Simulation summary

We ran revPBE on the point defect Li_i (q = 0) in LiO [P-62m] (36-atom cell) and found that its total magnetic moment per cell is 0.999 μB and its maximum atom-resolved spin moment is 0.181 μB. We ran LDA on the point defect V_Cd (q = 0) (site 1 of 3) in Cd3HgS3Se [P3m1] (32-atom cell) (remark: doubtful) and found that its total magnetic moment per cell is 0.468 μB and its maximum atom-resolved spin moment is 0.083 μB. When the point defect V_Na (q = 0) in Na2LiF3 [P-3m1] (24-atom cell) is calculated with GGA-PBE, the total magnetic moment per cell is 1 μB and the maximum atom-resolved spin moment is 0.125 μB. We ran LDA on Ge substituting for As (next to 1 Ga and 3 In) in In2Ga2PAs3 [R3m] (16.7% Ge) (remark: doubtful) and found that its total magnetic moment per cell is 0.000 μB and its maximum atom-resolved spin moment is 0.000 μB.